compound & space group & case & method & remark & surface energy [J/m²] \\
\hline
RhIr2La4 & C2/m & (110) facet, film thickness 12.2 Å & vdW-DF2 & doubtful: it includes the strain energy of another functional's geometry & 1.07 \\
InScSr & P4/nmm & (100) facet, film thickness 7.4 Å & HSE06 & doubtful: it includes the strain energy of another functional's geometry & 0.95 \\
TaTlSe3 & Pnma & (001) facet, film thickness 14.7 Å & HSE06 & - & 0.07 \\
SnCuPt4 & C2/m & (100) facet, film thickness 8.8 Å & HSE12s & doubtful: it includes the strain energy of another functional's geometry & 1.44 \\
Cr2Sc2CSi2 & C2/m & (010) facet, film thickness 8.6 Å & HISS & doubtful: it includes the strain energy of another functional's geometry & 2.38 \\
Nb5V & C2/m & (100) surface, 9.7 Å film & r²SCAN & - & 2.28 \\
In2SrI4 & C2/m & (100) facet, film thickness 12.2 Å & PBEsol & - & 0.06 \\
Y3CuAl3Si2 & P-62m & (10-10) surface, 5.9 Å film & HSE06 & doubtful: it includes the strain energy of another functional's geometry & 1.28 \\
Al3PtRu2 & Cmmm & (100) facet, film thickness 8.4 Å & PET-OMat-S (machine-learned potential) & - & 2.07 \\
Al2AgCo & Fm-3m & (110) facet, film thickness 8.5 Å & PET-OMat-S (machine-learned potential) & - & 0.95 \\
KSnH & Ama2 & (100) surface, 7.0 Å film & PBEsol & - & 0.32 \\
Sn2Sc6Si & P-62m & (10-10) facet, film thickness 13.3 Å & r²SCAN & - & 1.37 \\
SnNi6TeSe & I4mm & (100) facet, film thickness 7.4 Å & r²SCAN & - & 1.25 \\
AuLaSrGe & F-43m & (110) facet, film thickness 10.6 Å & PBEsol & - & 0.71 \\
Ir8Fe3 & C2/m & (100) facet, film thickness 4.1 Å & r²SCAN & doubtful: it includes the strain energy of another functional's geometry & 3.01 \\
Ni2Se3 & R-3c & (10-11) facet, film thickness 7.5 Å & PBEsol & - & 0.72 \\
NiIrY2 & Fm-3m & (110) facet, film thickness 11.9 Å & MACE-MPA-0 (machine-learned potential) & - & 1.09 \\
USi (uranium monosilicide) & Pnma & (010) facet, film thickness 5.2 Å & PBEsol+SOC & - & 1.55 \\
Zr3NO & R-3 & (0001) facet, film thickness 15.6 Å & SOGGA & doubtful: it includes the strain energy of another functional's geometry & 1.86 \\
Mg2PtAg3O6 & C2/m & (010) surface, 13.8 Å film & HSE06 & doubtful: it includes the strain energy of another functional's geometry & 0.84 \\
CuCoTi6 & I4/mmm & (100) facet, film thickness 6.3 Å & PET-OMat-S (machine-learned potential) & - & 1.62 \\
IrFeCaP2 & I-4m2 & (100) facet, film thickness 5.8 Å & r²SCAN & doubtful: the cells may differ in a second way, such as a distortion that only some of them made, so their differences needn't come from the stated change & 1.51 \\
Sn4Cu3Au & P-3m1 & (10-10) facet, film thickness 7.2 Å & SevenNet-l3i5 (machine-learned potential) & - & 0.50 \\
Zn3NiPt & C2/c & (010) facet, film thickness 13.6 Å & HSE06 & doubtful: it includes the strain energy of another functional's geometry & 0.90 \\
InPd2Ti2 & P4/mbm & (100) facet, film thickness 3.7 Å & HISS & doubtful: it includes the strain energy of another functional's geometry & 1.62 \\
ZnCuRhHf & F-43m & (110) facet, film thickness 10.9 Å & SOGGA & doubtful: it includes the strain energy of another functional's geometry & 1.90 \\
Pt2Al & Pnma & (100) surface, 5.4 Å film & r²SCAN & doubtful: the cells may differ in a second way, such as a distortion that only some of them made, so their differences needn't come from the stated change & 1.90 \\
Ga3NPSb & P3m1 & (11-20) facet, film thickness 5.6 Å & LDA & doubtful: it includes the strain energy of another functional's geometry & 0.55 \\
HgZn4SeTe4 & R3m & (11-20) surface, 8.6 Å film & Stillinger-Weber (force field) & - & 0.64 \\
Rb2SrSnTe4 & I-42m & (001) surface, 19.9 Å film & WC & doubtful: it includes the strain energy of another functional's geometry & 0.44 \\
Al2ScSi & I-4m2 & (100) facet, film thickness 7.7 Å & r²SCAN+D3(BJ) & - & 1.59 \\
IrMoZrHf & F-43m & (110) facet, film thickness 11.5 Å & HSE06 & doubtful: it includes the strain energy of another functional's geometry & 2.52 \\